First-principles data

Formula & Symmetry & System & Method & Remark & Result \\
\hline
wurtzite-structure GaN containing 12.5 at.% magnesium and 12.5 at.% hafnium relative to total cations & - & zero pressure, one Ga$_{36}$Mg$_{6}$Hf$_{6}$N$_{48}$ SQS & r²SCAN+rVV10 & not checked against measurements & static dielectric constant perpendicular to c at fixed strain 10.00; static dielectric constant parallel to c at constant strain, ε$_{∥}$^S 12.23 \\
surface reaction OH(ads) → H(ads) + O(ads) on Ru(10-15) & - & - & harmonic transition-state theory on r²SCAN+rVV10//rev-vdW-DF2 & the same calculation in rev-vdW-DF2 missed its lab check on barriers & log10 k$_{fwd}$ (s⁻¹) at 200 °C 4.7; log10 k$_{fwd}$ (s⁻¹) at 300 °C 6.1; log10 k$_{fwd}$ (s⁻¹) at 400 °C 7.1; log10 of the backward rate constant in site⁻¹ s⁻¹ at 300 °C and unit coverages 1.7 \\
reaction LaO(OH)(g) → LaO(g) + OH(g) & - & - & CCSD(T)//ωB97X-D3(BJ) & not checked against measurements & 0 K bond dissociation energy 4.65 eV \\
γ-TiCu & P4/nmm, No. 129 & r2SCAN-relaxed structure & r2SCAN meta-GGA & - & average carrier speed at the Fermi level 4.27 ×10⁵ m/s \\
amorphous Ga-Zn-O with Ga:Zn = 1:5 & - & O atom (neighbours Zn at 1.82 Å (which has 3 O), Zn at 1.94 Å (4 O), Zn at 1.94 Å (4 O); 3.07 Å from the defect) at an O vacancy holding one H (charge 0; as H on metal; the missing O was bonded to 1 Ga and 3 Zn; nearest metals Ga at 1.7 Å, Zn at 2.1 Å, Zn at 2.1 Å, Zn at 2.5 Å and Ga at 3.2 Å) & LAK on r²SCAN geometries & a learned potential made the glass; this form is never the stable one in HSE06 & s-projected atomic spin population (PAW sphere) 0.004 electrons; on-site p spin magnetisation within the PAW radius 0.054 electrons \\
4H-silicon carbide & - & carbon self-interstitial (C$_{i}$), 4H phase, 0 charge state, spin-1 state, near-Cs symmetry & PBEsol on HSE06 geometries & such values missed their lab check; not corrected for spin contamination; values under 150 MHz may be the supercell's & spin-spin dipolar zero-field splitting parameter D 2235 MHz; magnitude of the transverse zero-field splitting from dipolar spin-spin coupling alone 55 MHz \\
zincblende indium arsenide & - & boron incorporated on the indium sublattice (BIn), neutral, defect concentration 1 × 10²⁰ cm⁻³ & r²SCAN + T-matrix and Boltzmann transport & this method missed its lab check; the host's gap nearly or wholly closes in this functional & average phonon-defect scattering rate at 0.5 THz due to the mass difference only 0.049 ns⁻¹; average phonon-defect scattering rate at 1 THz due to the mass difference only 0.97 ns⁻¹; average phonon-defect scattering rate at 1.5 THz due to the mass difference only 8.7 ns⁻¹; average phonon-defect scattering rate at 2 THz due to the mass difference only 47 ns⁻¹ \\
an extra Sr atom in amorphous InGaZnO4 & - & charge +2, mean over cells & DD-PBE0 on r²SCAN geometries & not checked against measurements; a learned potential made the glass & barrier for 10 Å migration out of its deepest site 3.22 eV \\
clean RuAl(110) & - & Ru atom (in C12H13Ru; bonded to 7 C, and to 2 Al and Ru of the surface) of reacted (benzene)(1,3-cyclohexadiene)ruthenium (split into C12H13Ru (on Al and Ru) and H (on Ru)), adsorbed at an areal density of 1.00/nm² & r²SCAN on r²SCAN+rVV10 geometries & other products may be lower & Bader effective charge of ruthenium in the ground state 0.01 e; Bader charge on core-ionised Ru, counting the hole's positive charge -0.23 e; screening electrons gained by the adsorbate with the core hole (Bader count, which overstates charge transfer) 0.92 \\
wurtzite AlN with Sc on 16.7% of the cation sites, with the dopants confined to every second basal plane & - & stress-free, Al40Sc8N48 cell, uniform polarization reversal through the layered hexagonal structure & r2SCAN meta-GGA & - & P$_{sp}$ (half the switching charge along c) 124.4 μC/cm² \\
near-interface oxygen vacancy in a-HfO$_{2}$/a-In$_{3}$GaZn$_{2}$O$_{8}$ & - & site in the amorphous HfO$_{2}$ film, 4.4 Å off interface 1, CN = 3 (Hf) & TASK & one site in one model; one charge is only metastable; the glass itself may hold the carrier; the same calculation in HSE06 missed its lab check & (+1/0) charge transition level above the a-In$_{3}$GaZn$_{2}$O$_{8}$ VBM 2.49 eV \\
low-density amorphous structure of InGaZnO$_{4}$ at 5.24 grams per cubic centimetre & - & In atom (with a share of the trapped electrons; neighbours O at 2.07, 2.12 and 2.23 Å; nearest metal Ga at 2.67 Å; 1.41 Å from the defect) at an O vacancy (charge 0; the missing O was bonded to 1 In, 1 Ga and 1 Zn; nearest metals In at 1.4 Å, Ga at 1.4 Å, Zn at 2.6 Å, Zn at 3.4 Å and Zn at 3.5 Å) & LAK on r²SCAN geometries & such values missed their lab check, which had only other elements; a learned potential made the glass & ¹¹⁵In quadrupole coupling C_Q (eQV_zz/h) 387 MHz; EFG tensor asymmetry 0.88 \\
H⁻ formation from gaseous ZrH$_{3}$ by electron-induced ion-pair dissociation, leaving ZrH$_{2}$⁺ & - & - & B2GP-PLYP-D3(BJ)//ωB97X-D3(BJ) & not checked against measurements & thermochemical reaction threshold ΔE(0 K) 9.50 eV \\
Al & Fm-3m & in uniaxial strain normal to (111), lateral lattice held & r2SCAN meta-GGA & - & interatomic distance for the most elongated Al–Al neighbor pair under 15% tensile strain 3.108 angstrom \\
nonpolar o-phase (Pbcn) Hf$_{0.5}$Zr$_{0.5}$O$_{2}$ (101) film with 5 layers of metal ions and vacuum on both sides & - & Miller indices referred to a 4.9 × 5.7 × 5.2 Å cell, alternating Hf and Zr planes, clean surface & r²SCAN on r²SCAN+rVV10 geometries & not checked against measurements; it may have no barrier to the lower form; only metastable & E$_{surf}$ (mean of both faces) 1.7 J m⁻²; total energy relative to the bulk m-phase (P21/c) 955.1 meV per cation; absolute value of the vacuum-level discontinuity across the film 0.37 eV \\
cubic copper & Fm-3m, No. 225 & foreign Mn atom on the (111) crystal face, surface: vicinal (332) (unreconstructed), step: B (close-packed, triangular microfacet), terrace width: 11.7 Å, line density: 1 Mn/7.6 Å of step, site: substitutional Mn_Cu (top layer, step foot) & DFT (PBEsol) & - & z − z(unrelaxed step edge) -2.03 angstrom; lateral position relative to the bulk-terminated step edge (lower-terrace side positive) 0.80 angstrom; minimum Mn-Cu distance 2.49 angstrom \\
C$_{2}$O$_{4}$²⁻ coordination to aqueous [Ga(C$_{2}$O$_{4}$)(H$_{2}$O)$_{4}$]⁺ forming [Ga(C$_{2}$O$_{4}$)$_{2}$(H$_{2}$O)$_{2}$]⁻ with loss of 2 H$_{2}$O & - & ligand, in any protonation state: oxalate & ωB97M-V/SMD//B3LYP-D4 with no outer waters & this method missed its lab check; the method's mean absolute error on like measurements is 8.1 log units & log10 of the association constant at 25 °C 20.5; standard Gibbs free energy of reaction at 25 °C -117.2 kJ mol⁻¹ \\
hydroxylated α-Al$_{2}$O$_{3}$(0001) surface with 15.3 bridging OH groups per nm² & - & band of the bend of OH bonded to two Al (the 3rd highest in wavenumber of 5 such; 4 modes per cell) at the reacting site after the step O-H* + MoCl5 → O-MoCl4* + HCl, 1.4 nm² surface cell & DFT (PBEsol) & such values missed their lab check in r2SCAN+rVV10; the product may have lower forms & harmonic band position averaged over modes with intensities as weights 859 cm^-1 \\
amorphous MoO$_{3}$ surface bearing 4.1 OH groups per square nanometer, a model of the native oxide on Mo metal & - & reaction SiMe2(NMe2)2 → SiMe2(NMe2)* + NMe2* (SiMe2(NMe2)2 = bis(dimethylamino)dimethylsilane), lateral cell area 1.46 nm², under 10 Pa of gas & transition-state theory on r²SCAN+rVV10 & this method missed its lab check on sticking probabilities; a structure isn't fully relaxed; an electron probably moves on adsorption; one patch of a glass that a learned potential made; the adsorbed molecule is an ion; the product can fall back, so it assumes a further step that takes 1 s; with estimated vibrations & log10 of the site-normalised net rate (s⁻¹) at 150 °C, parallel reactions not considered -3.2; log10 of the site-normalised net rate (s⁻¹) at 250 °C, parallel reactions not considered -2.9; log10 of the site-normalised net rate (s⁻¹) at 350 °C, parallel reactions not considered -3.7; log10 of the site-normalised net rate (s⁻¹) at 450 °C, parallel reactions not considered -5.2 \\
subsurface oxygen occupying an interstitial position in Si-terminated TaSi$_{2}$(10-12) & - & O coverage of 1.0 atoms/nm², most favorable site 2.15 to 4.3 Å beneath the surface & rev-vdW-DF2 & - & vertical position of O above the clean surface's outermost atoms -3.06 angstrom; distance from the oxygen atom to its nearest silicon neighbor 1.70 angstrom; distance from the oxygen atom to its nearest tantalum neighbor 2.02 angstrom; Bader charge on O -1.44 e \\
NbCl$_{4}$_ads → NbCl$_{3}$_ads + Cl_ads on silicon-terminated NbSi$_{2}$(10-12) & - & - & rev-vdW-DF2 & this method missed its lab check; the saddle is mainly another motion than the bond's breaking & transition-state energy relative to the adsorbed reactant 0.12 eV \\
anatase titanium dioxide & - & missing titanium atom (VTi), q = 0, S = 1, approximate C1 symmetry & r²SCAN on HSE06 geometries & the state is in doubt & net spin magnetization summed over all O sites 1.99 electrons; net spin magnetization summed over all Ti sites 0.01 electrons \\
a-In–Ga–Zn–O with cation ratio In:Ga:Zn = 4:1:1 & - & O atom (bonded to 4 In; 2.94 Å from the defect) (the higher in coupling of 2 such) at interstitial H (charge +1; as a hydroxyl; nearest metals In at 2.5 Å, In at 2.6 Å, In at 2.8 Å, Ga at 3.1 Å and In at 3.1 Å) & r2SCAN meta-GGA & such values missed their lab check; a learned potential made the glass; the sign means little, as η is near 1 & ¹⁷O quadrupolar coupling constant C_Q 2.72 MHz; EFG tensor asymmetry 0.96 \\
zircon-type hafnium silicate & - & missing oxygen atom paired with interstitial hydrogen (V$_{O}$–H$_{i}$), most stable geometry for each charge state & DD-r²SCAN & not checked against measurements & minimum eigenvalue of the elastic dipole tensor P(q = -3), electron chemical potential at the VBM (positive for a defect that expands the host) 2.0 eV; middle eigenvalue of the elastic dipole tensor, charge state -3, E$_{F}$ at the valence band maximum (positive for lattice expansion) 8.5 eV; largest eigenvalue of the defect force-dipole tensor at charge -3, with the Fermi level at the valence band edge (positive when the defect expands the lattice) 14.8 eV \\